Computed values

Formula & Symmetry & Functional & Electron density-of-states effective mass [mₑ] & CB effective density of states at room temperature [per cm³] & Energy separation to the next conduction band of the same spin [eV] & Separation between the spin-up and spin-down conduction band minima [eV] & Density-of-states mass m$_{d}$* for holes [mₑ] & N$_{V}$ (300 K) [per cm³] \\
\hline
K$_{3}$La$_{2}$CeO$_{6}$ & C2/m & r2SCAN+U & 1.2 & 3.4e+19 & 0.42 & 0.06 & 19 & 2.1e+21 \\